1. Ni₆GaSi₂ (P-62m, #189): LDA (remark: doubtful: it includes the strain energy of another functional's geometry) enthalpy of formation -0.51 eV atom⁻¹
2. MgCrPBr (Pmm2, #25), sheared by +3% between the [010] and [001] axes: r2SCAN net magnetization 1.00 Bohr magnetons per atom
3. PbTiS₃ (Pm-3m, #221): r2SCAN volume per atom 21.6 Å3/atom
4. In₂Al₃PAs₄ (Cm, #8): MACE-MPA-0 (machine-learned potential) isotropic shear modulus μ (Hill approximation) 29.23 GPa, Hill Young's modulus EH 76.96 GPa, Poisson's ratio (Voigt–Reuss–Hill average) 0.317, Vickers hardness (empirical model) 4.414 GPa, longitudinal sound velocity vl (polycrystalline) 5.057 km s⁻¹, isotropic aggregate VS 2.620 km s⁻¹
5. ordered Sc₀.₈Ga₀.₂N (R-3m, #166): optB86b-vdW (remark: doubtful: it includes the strain energy of another functional's geometry) enthalpy of formation -1.75 eV atom⁻¹
6. LiF (Fm-3m), at 7.5 GPa: r2SCAN melting point 1772 K; vs experiment: LiF (Fm-3m) at ambient pressure: melting point = 846 °C
7. rock-salt zirconium(IV) carbide (Fm-3m, #225): PBEsol electronic density of states near the Fermi level (within about 0.2 eV) 0.152 states/eV per atom, average Fermi velocity 5.633 10⁵ m/s
8. Pb₂HfTiO₆ (R3m, #160): PBEsol theoretical Eg^dir 2.687 eV